Simulation summary

When a vacancy–As defect pair (Vac(Ga)–As(Ga)) in zinc blende gallium arsenide (charge 0, spin 1/2, about C1 symmetry, nucleus: As with 4 Ga at 2.46 to 2.48 Å, 4.06 Å from the atom with the most spin) is calculated with PBEsol on HSE06 geometries (remark: probably depends on the cell's size; the isotropic part lacks core polarization; in a test radical the isotropic part was over 25% off the all-electron value), the isotropic ⁷⁵As hyperfine coupling a is 13.0 MHz and the axial ⁷⁵As hyperfine coupling b (A∥ = a + 2b) is 14.9 MHz.